Computed values

Si vacancy near the interface of nitrided SiO2 on the polar faces of 4H-SiC, 6.4 Å into the 4H-SiC from interface 2, the C face, (000-1), of 4H-SiC against nitrided SiO2, at a site bonded to 4 C; HISS (remark: one site in one model; shallow levels aren't counted; the defect moves or rebonds away from this site); favoured charge state with the Fermi energy at the 4H-SiC VBM 2 e; stable charge state for EF at the 4H-SiC conduction band minimum -4 e